Calculated properties

GeSi5 (P3m1), neutral Ge vacancy, 24-atom cell, Ge-rich / SCAN (remark: doubtful: it includes the strain energy of another functional's geometry) / defect formation enthalpy ΔH_f 3.82 eV
WMoS4 (P-3m1), neutral point defect V_S (site 3 of 4), supercell size: 48 atoms, reference: pure elements / DFT (LDA) (remark: doubtful: it includes the strain energy of another functional's geometry) / defect formation enthalpy ΔH_f 3.42 eV
tricobalt tetrasulfide (Co3S4) (I41/amd), neutral point defect Co_i, in the cobalt-rich limit, using a cell of 28 atoms / DFT-PBEsol / defect formation enthalpy ΔH_f 0.40 eV
SiCO4 (C2221), neutral point defect O_i, supercell size: 24 atoms, reference: pure elements / PW91 (remark: doubtful: it includes the strain energy of another functional's geometry) / defect formation enthalpy ΔH_f 2.14 eV
Ir4SiGe3 (R3), neutral point defect Si_Ge, supercell size: 32 atoms, reference: pure elements / DFT-r2SCAN / defect formation enthalpy ΔH_f -0.92 eV
HfAsI (P3m1), neutral I vacancy, under -1% of biaxial strain in the (0001) plane (on the ordered crystal's own axes), 27-atom cell, from the pure elements / PET-OMat-S (machine-learned potential) (remark: doubtful: it includes the strain energy of another functional's geometry) / defect formation enthalpy ΔH_f 2.23 eV
LiAg3O2 (Ibam), neutral point defect V_Ag (8-fold site), supercell size: 24 atoms, reference: pure elements / DFT-PBE / defect formation enthalpy ΔH_f 0.70 eV
lithium hexafluorohafnate (Li2HfF6) (P-31m), neutral point defect Hf_i, supercell size: 27 atoms, reference: pure elements / DFT-PBE / defect formation enthalpy ΔH_f 5.28 eV
CoCuSi4 (R-3m), neutral point defect Co_i, supercell size: 24 atoms, reference: pure elements / r²SCAN+rVV10 / defect formation enthalpy ΔH_f -0.34 eV
ScInN2 (R-3m), neutral point defect Sc_In, supercell size: 28 atoms, reference: pure elements / AM05 (remark: doubtful: it includes the strain energy of another functional's geometry) / defect formation enthalpy ΔH_f -4.32 eV
cubic STO, neutral point defect V_Ti, supercell size: 35 atoms, reference: pure elements / PET-OMat-S (machine-learned potential) / defect formation enthalpy ΔH_f 14.55 eV
Ta2AgCu3 (P3m1), neutral point defect Ta_Ag, supercell size: 24 atoms, reference: pure elements / MACE-MPA-0 (machine-learned potential) / defect formation enthalpy ΔH_f 0.91 eV